Simulation summary

We ran r2SCAN+rVV10//rev-vdW-DF2 on SiCl3CH3(ads) on Mo5Si3(110) with Si termination (remark: the same calculation in rev-vdW-DF2 missed its lab check) and found that its adsorbate binding energy (negative = attractive) is -0.45 eV and its formation energy w.r.t. CH4(g) + SiH4(g) + HCl(g) + H2(g) is -2.94 eV.

When 1,2,4-triazole adsorbed on amorphous SiO2 with 2.1 OSiMe3 and 2.1 OH per nm² (0.69 intact molecules per nm²) is calculated with RPBE-D3//r2SCAN+rVV10 (remark: not checked against measurements; distant slab atoms move, so it may depend on the cell's size; one small patch, and a learned potential made the glass; the surface is metastable, as it has a lower form), the electronic adsorption energy ΔE_ads, exothermic negative is -0.73 eV.

We ran r2SCAN+rVV10 on atomic O adsorbed on bare In0.5Ga0.5As(110) (coverage 0.69 per nm²) (remark: this method missed its lab check; the alloy is an ordered stand-in; a bond of the surface opens) and found that its electronic adsorption energy ΔE_ads, exothermic negative is -4.53 eV and its adsorption energy referenced to half a gas-phase O2 molecule is -1.70 eV.

We ran optB88-vdW//rev-vdW-DF2 on Rh(CH2CHCH2)3 adsorbed on H-precovered Rh(111) with 12.7 H atoms per nm² (cell cross-section 1.57 nm^2) (remark: the same calculation in rev-vdW-DF2 missed its lab check on clean surfaces) and found that its adsorbate binding energy (negative = attractive) is -1.16 eV.

When SiF4(ads) on NbSi2(10-12) with Si termination is calculated with r2SCAN+rVV10//rev-vdW-DF2 (remark: the same calculation in rev-vdW-DF2 missed its lab check), the adsorbate binding energy (negative = attractive) is -0.26 eV and the formation energy E_f with respect to gaseous HF, SiH4 and H2 is -5.80 eV.

When SiO* on W(110) is calculated with RPBE//rev-vdW-DF2 (remark: the same calculation in rev-vdW-DF2 missed its lab check), the adsorbate binding energy (negative = attractive) is -2.78 eV and the formation energy E_f with respect to gaseous H2O, SiH4 and H2 is -1.42 eV.

When SO2 adsorbed on Si(100)-(2×1), with one Cl on each dimer atom (coverage 0.85 per nm², intact) is calculated with ωB97M-V//r2SCAN+rVV10 (remark: not checked against measurements; at best metastable, as a reacted form is lower in r2SCAN+rVV10), the electronic adsorption energy ΔE_ads, exothermic negative is -0.19 eV.

When Zr(OEt)4 adsorbed on hydroxylated α-Al2O3(0001), with 15.3 bridging OH per nm² (0.73 intact molecules per nm²) is calculated with rev-vdW-DF2//r2SCAN+rVV10 (remark: not checked against measurements; counts from the monomer, though the vapour can be largely dimers), the electronic adsorption energy ΔE_ads, exothermic negative is -1.72 eV.

We ran ωB97M-V//r2SCAN+rVV10 on HCl adsorbed on fluorinated β-Ga2O3(010) with 2.9 terminal and 8.7 bridging F per nm² (0.73 intact molecules per nm²) (remark: not checked against measurements; partly dissociated, with a bond stretched by over 18%; the surface is metastable, as it has a lower form) and found that its electronic adsorption energy ΔE_ads, exothermic negative is -0.87 eV.

When AlHI2 on Al-terminated gamma-TiAl(110) is calculated with r2SCAN+rVV10//rev-vdW-DF2 (remark: the same calculation in rev-vdW-DF2 missed its lab check; the slab's lower magnetic state isn't used), the adsorbate binding energy (negative = attractive) is -2.49 eV and the formation energy w.r.t. Al(s) + HI(g) + H2(g) is -3.94 eV.

When SiH3(NiPr2) adsorbed on amorphous HfO2 with 6.7 OH per nm² (coverage 0.84 per nm², intact) is calculated with ωB97M-V//r2SCAN+rVV10 (remark: not checked against measurements; one small patch, and a learned potential made the glass), the electronic adsorption energy ΔE_ads, exothermic negative is -1.11 eV.

When 1,3-dimethylimidazol-2-ylidene adsorbed on Ru(0001), with a full layer of H in fcc hollows (0.99 intact molecules per nm²) is calculated with vdW-DF2 (remark: not checked against measurements; at best metastable, as a reacted form is lower in r2SCAN+rVV10), the electronic adsorption energy ΔE_ads, exothermic negative is -0.81 eV.

We ran RPBE//rev-vdW-DF2 on Ir(EtCp)(chd) adsorbed on Ir(111) precovered with 5.6 NH per nm² (1.61 nm² cell, chd: 1,3-cyclohexadiene) (remark: the same calculation in rev-vdW-DF2 missed its lab check on clean surfaces; the layer has a lower arrangement that the search missed; the search may have missed a lower arrangement of the layer) and found that its adsorbate binding energy (negative = attractive) is 0.31 eV.

We ran ωB97M-V//r2SCAN+rVV10 on SiMe3Cl adsorbed on bare amorphous InGaZnO4 (0.86 intact molecules per nm²) (remark: not checked against measurements; one small patch, and a learned potential made the glass; at best metastable, as a reacted form is lower in r2SCAN+rVV10) and found that its electronic adsorption energy ΔE_ads, exothermic negative is -1.21 eV.

We ran rev-vdW-DF2//r2SCAN+rVV10 on SiH2I2 adsorbed on the hydroxylated bixbyite Y2O3 (111) surface (3.1 bridging OH nm⁻²) (0.52 intact molecules per nm²) (remark: not checked against measurements; at best metastable, as a reacted form is lower in r2SCAN+rVV10) and found that its electronic adsorption energy ΔE_ads, exothermic negative is -1.57 eV.

We ran rev-vdW-DF2//r2SCAN+rVV10 on AlMe2Cl adsorbed on AlN(0001), with three F for every four top Al atoms (1.00 intact molecules per nm²) (remark: not checked against measurements; the slab has an unscreened polarization field; counts from the monomer, though the vapour can be largely dimers; at best metastable, as a reacted form is lower in r2SCAN+rVV10; a bond of the surface opens) and found that its electronic adsorption energy ΔE_ads, exothermic negative is -2.81 eV.

We ran ωB97M-V//r2SCAN+rVV10 on N2H4 on an unpassivated Si0.5Ge0.5(100) film surface, buckled dimers, primitive (2×2) reconstruction (0.82 intact molecules per nm²) (remark: the same calculation in r2SCAN+rVV10 missed its lab check; one random arrangement of the alloy) and found that its electronic adsorption energy ΔE_ads, exothermic negative is -1.87 eV.

We ran vdW-DF2 on AlBr3/Cu(111), clean surface (1.14 intact molecules per nm²) (remark: the same calculation in r2SCAN+rVV10 missed its lab check; counts from the monomer, though the vapour can be largely dimers) and found that its electronic adsorption energy ΔE_ads, exothermic negative is -0.91 eV.

We ran rev-vdW-DF2 on adsorbed CH3N(CH3)CH2CHCH2 on Al-terminated θ-CuAl2(001) (remark: this method missed its lab check) and found that its adsorbate binding energy (negative = attractive) is -1.93 eV and its formation energy E_f with respect to gaseous CH4, NH3 and H2 is 3.41 eV.

When RuCpEt(CO)2 adsorbed on β-Si3N4(0001) with 6.0 F and 6.0 NH per nm² (0.67 intact molecules per nm²) is calculated with ωB97M-V//r2SCAN+rVV10 (remark: not checked against measurements), the electronic adsorption energy ΔE_ads, exothermic negative is -0.71 eV.

We ran r2SCAN+rVV10//rev-vdW-DF2 on the ring species cyclo[CH(SiCl3)CHCHCHCH] adsorbed on Si-terminated PtSi(011), axes ordered b < a < c (remark: the same calculation in rev-vdW-DF2 missed its lab check) and found that its adsorbate binding energy (negative = attractive) is -2.52 eV and its formation energy w.r.t. HCl(g) + SiH4(g) + CH4(g) + H2(g) is 1.56 eV.

We ran optB88-vdW//rev-vdW-DF2 on the NH3 adsorbate on molybdenum (110) with ethylbenzene preadsorbed at an areal density of 1.1 nm⁻² (1.75 nm² cell, PhEt: ethylbenzene) (remark: the same calculation in rev-vdW-DF2 missed its lab check on clean surfaces) and found that its adsorbate binding energy (negative = attractive) is -1.02 eV.

When atomic S adsorbed on bare Ge(100), with buckled dimers (p(2×2)) (coverage 0.78 per nm²) is calculated with r2SCAN+rVV10 (remark: this method missed its lab check), the electronic adsorption energy ΔE_ads, exothermic negative is -4.08 eV.

When SiHCl3 adsorbed on the Co/Si-terminated CoSi(100) surface is calculated with RPBE//rev-vdW-DF2 (remark: the same calculation in rev-vdW-DF2 missed its lab check; a pose with a barely broken bond is lower; some starts fell apart, so it may be short-lived), the adsorbate binding energy (negative = attractive) is 0.01 eV and the formation energy E_f with respect to gaseous HCl, SiH4 and H2 is -2.13 eV.